Calculated properties

The (010) facet of monoclinic RhY2Si2 (space group No. 12) (6.3 Å film) was studied in r2SCAN+D3(BJ), where its work function φ equals 3.7 eV. The (311) surface of BaBi3 (space group Pm-3m) (7.6 Å film) was studied in r2SCAN, where its work function φ equals 3.5 eV. A slab model of the (010) surface of Ir2CaB2 (about 9 Å thick, with Mg for the outermost Ca) was studied in HSE06, where its work function φ equals 5.0 eV. Within HSE06, a (10-10) film of WTi2O6 (about 13 Å thick (on the ordered crystal's own axes), with V for the outermost Ti) is found to have a work function φ of 3.2 eV. Within r2SCAN, a slab model of the (100) surface of SnZr2 (about 8 Å thick) is found to have a work function φ of 3.8 eV. Within PBEsol, the (100) facet of tetragonal InY4Se3 (space group No. 139) (8.7 Å film) is found to have a work function φ of 3.3 eV. The (010) facet of monoclinic RhCoAs2 (space group No. 11) (3.5 Å film) was studied in r2SCAN-L, where its work function φ equals 4.9 eV. The (100) facet of triclinic Al2GaCu8 (space group No. 2) (10.6 Å film) was studied in PBEsol, where its work function φ equals 4.5 eV.